monoclinic Sc3RuSi3 (space group C2/m, monoclinic)
functional: r²SCAN
minimum ruthenium–silicon bond distance d_min: 2.33 angstrom
Si–Si nearest-neighbor distance: 2.44 angstrom
minimum scandium–silicon bond distance d_min: 2.76 angstrom

Pt12Al3Sb (space group P4/mmm)
functional: r²SCAN
minimum platinum–aluminum bond distance d_min: 2.71 angstrom
Pt–Pt nearest-neighbor distance: 2.74 angstrom
minimum platinum–antimony bond distance d_min: 2.77 angstrom

tetragonal YAgAs2 (space group P4/nmm, tetragonal)
functional: r²SCAN
minimum silver–arsenic bond distance d_min: 2.77 angstrom
As–As nearest-neighbor distance: 2.79 angstrom
minimum yttrium–arsenic bond distance d_min: 2.96 angstrom

monoclinic RbLiUTe3 (space group P21/m, monoclinic)
functional: r2SCAN+rVV10
minimum lithium–tellurium bond distance d_min: 2.76 angstrom
minimum uranium–tellurium bond distance d_min: 2.98 angstrom
minimum rubidium–tellurium bond distance d_min: 3.69 angstrom

orthorhombic TiW3B4 (space group Pmm2, orthorhombic)
functional: r²SCAN
B–B nearest-neighbor distance: 1.84 angstrom
minimum titanium–boron bond distance d_min: 2.32 angstrom
minimum tungsten–boron bond distance d_min: 2.32 angstrom

rhombohedral Y2Mn17C3 (space group R3, rhombohedral)
functional: r²SCAN
minimum manganese–carbon bond distance d_min: 1.93 angstrom
Mn–Mn nearest-neighbor distance: 2.51 angstrom
minimum yttrium–carbon bond distance d_min: 2.57 angstrom

orthorhombic Fe4Pd3Pt (space group Pmma, orthorhombic)
functional: r²SCAN
minimum iron–palladium bond distance d_min: 2.63 angstrom
minimum iron–platinum bond distance d_min: 2.66 angstrom

La4BiAs2 (space group Cmcm)
functional: r2SCAN+rVV10
minimum lanthanum–arsenic bond distance d_min: 2.95 angstrom
minimum lanthanum–bismuth bond distance d_min: 3.26 angstrom

tetragonal BaMgSn3 (space group I-4m2, tetragonal)
functional: r²SCAN
minimum magnesium–tin bond distance d_min: 3.00 angstrom
Sn–Sn nearest-neighbor distance: 3.00 angstrom
minimum barium–tin bond distance d_min: 3.79 angstrom

KCe2Br6 (space group C2/m)
functional: r2SCAN+U
minimum cerium–bromine bond distance d_min: 2.99 angstrom
minimum potassium–bromine bond distance d_min: 3.32 angstrom

trigonal Ba6N3HBr2 (space group P-3m1, trigonal)
functional: r2SCAN+rVV10
minimum barium–nitrogen bond distance d_min: 2.77 angstrom
minimum barium–hydrogen bond distance d_min: 3.01 angstrom
minimum barium–bromine bond distance d_min: 3.42 angstrom

tetragonal Ti4TaFe5 (space group P4/mmm, tetragonal)
functional: r²SCAN
minimum titanium–iron bond distance d_min: 2.55 angstrom
minimum tantalum–iron bond distance d_min: 2.62 angstrom